At the r²SCAN with a full core hole level, an O atom (neighbours Ga at 1.89 Å (which has 5 O), Ga at 1.90 Å (4 O), In at 2.18 Å (5 O)) in amorphous In-Ga oxide (In:Ga = 2:1) (defect-free, quenched sample 1, 1 eV broadening, energy scale calibrated to ZnO's measured peak) (remark: not checked against measurements; a learned potential made the glass) shows a peak absorption cross section at the oxygen K edge (1st peak out of 3) of 1.04 Mb, an O K-edge XAS peak cross-section (peak 2 of 3) of 1.06 Mb and a photoabsorption cross-section σ at the 3rd of 3 O K-edge peaks of 0.39 Mb.